DFT results

Formula, Theory, Remark, Result
"aluminum strontium lanthanum oxynitride glass (Sr/(Al+Sr+La) = 0.15, La/(Al+Sr+La) = 0.1, N/(N+O) = 0.36)", r²SCAN+rVV10, a learned potential made the glass, harmonic heat capacity (100 K) 0.202 J/(g K); harmonic heat capacity (150 K) 0.323 J/(g K); harmonic heat capacity (200 K) 0.427 J/(g K); harmonic heat capacity (250 K) 0.510 J/(g K); harmonic heat capacity (300 K) 0.574 J/(g K); harmonic heat capacity (400 K) 0.663 J/(g K)
"hafnium scandium aluminum oxynitride glass (Sc/(Hf+Sc+Al) = 0.25, Al/(Hf+Sc+Al) = 0.2, N/(N+O) = 0.5)", r²SCAN+rVV10, a learned potential made the glass, harmonic heat capacity (500 K) 0.391 J/(g K); harmonic heat capacity (600 K) 0.406 J/(g K)
amorphous Fe66B24Ta10, r2SCAN, a learned potential made the glass, harmonic heat capacity (100 K) 0.190 J/(g K); harmonic heat capacity (150 K) 0.267 J/(g K); harmonic heat capacity (200 K) 0.315 J/(g K); harmonic heat capacity (250 K) 0.346 J/(g K); harmonic heat capacity (300 K) 0.367 J/(g K); harmonic heat capacity (400 K) 0.393 J/(g K)
"silicon zirconium oxynitride glass (Zr/(Si+Zr) = 0.25, N/(N+O) = 0.56)", r²SCAN+rVV10, a learned potential made the glass, harmonic heat capacity (500 K) 0.763 J/(g K); harmonic heat capacity (600 K) 0.811 J/(g K)
"silicon lanthanum boron oxynitride glass (La/(Si+La+B) = 0.24, B/(Si+La+B) = 0.16, N/(N+O) = 0.45)", r²SCAN+rVV10, a learned potential made the glass, harmonic heat capacity (500 K) 0.662 J/(g K); harmonic heat capacity (600 K) 0.703 J/(g K)
amorphous Si75Zr25 oxide, r²SCAN+rVV10, a learned potential made the glass, harmonic heat capacity (500 K) 0.796 J/(g K); harmonic heat capacity (600 K) 0.843 J/(g K)
amorphous AlPO4, r²SCAN+rVV10, a learned potential made the glass, harmonic heat capacity (100 K) 0.267 J/(g K); harmonic heat capacity (150 K) 0.417 J/(g K); harmonic heat capacity (200 K) 0.546 J/(g K); harmonic heat capacity (250 K) 0.653 J/(g K); harmonic heat capacity (300 K) 0.742 J/(g K); harmonic heat capacity (400 K) 0.876 J/(g K)
"silicon boron oxynitride glass (B/(Si+B) = 0.42, N/(N+O) = 0.18)", r²SCAN+rVV10, a learned potential made the glass, harmonic heat capacity (500 K) 1.06 J/(g K); harmonic heat capacity (600 K) 1.14 J/(g K)
Al₀.₆₁La₀.₂₅Ti₀.₁₄O₁.₅₇ glass, r²SCAN+rVV10, a learned potential made the glass, harmonic heat capacity (500 K) 0.665 J/(g K); harmonic heat capacity (600 K) 0.693 J/(g K)
Hf₀.₅₇Al₀.₃₆Zr₀.₀₇O₁.₈₂ glass, r²SCAN+rVV10, a learned potential made the glass, harmonic heat capacity (100 K) 0.130 J/(g K); harmonic heat capacity (150 K) 0.203 J/(g K); harmonic heat capacity (200 K) 0.263 J/(g K); harmonic heat capacity (250 K) 0.310 J/(g K); harmonic heat capacity (300 K) 0.345 J/(g K); harmonic heat capacity (400 K) 0.391 J/(g K)
"silicon-carbon-hydrogen glass (36 at.% Si, 29 at.% C and 35 at.% H, 2.078 g/cc)", r²SCAN+rVV10, a learned potential made the glass, harmonic heat capacity (100 K) 0.209 J/(g K); harmonic heat capacity (150 K) 0.389 J/(g K); harmonic heat capacity (200 K) 0.568 J/(g K); harmonic heat capacity (250 K) 0.733 J/(g K); harmonic heat capacity (300 K) 0.875 J/(g K); harmonic heat capacity (400 K) 1.09 J/(g K)
Se₀.₇₁As₀.₁₆Sn₀.₁₃ glass, r²SCAN+rVV10, a learned potential made the glass, harmonic heat capacity (500 K) 0.294 J/(g K); harmonic heat capacity (600 K) 0.295 J/(g K)
Fe₀.₄₁Co₀.₂₈B₀.₁₉P₀.₁₂ glass, r2SCAN, a learned potential made the glass, harmonic heat capacity (500 K) 0.519 J/(g K); harmonic heat capacity (600 K) 0.530 J/(g K)
S₀.₈₃Te₀.₀₉Ge₀.₀₈ glass, r²SCAN+rVV10, a learned potential made the glass, harmonic heat capacity (100 K) 0.309 J/(g K); harmonic heat capacity (150 K) 0.393 J/(g K); harmonic heat capacity (200 K) 0.447 J/(g K); harmonic heat capacity (250 K) 0.481 J/(g K); harmonic heat capacity (300 K) 0.503 J/(g K); harmonic heat capacity (400 K) 0.529 J/(g K)
amorphous C52Si36H12 at 2.365 g/cm³, r²SCAN+rVV10, a learned potential made the glass, harmonic heat capacity (500 K) 1.12 J/(g K); harmonic heat capacity (600 K) 1.20 J/(g K)
Sb₀.₅₆S₀.₃₆Ge₀.₀₈ glass, r²SCAN+rVV10, a learned potential made the glass, harmonic heat capacity (500 K) 0.285 J/(g K); harmonic heat capacity (600 K) 0.287 J/(g K)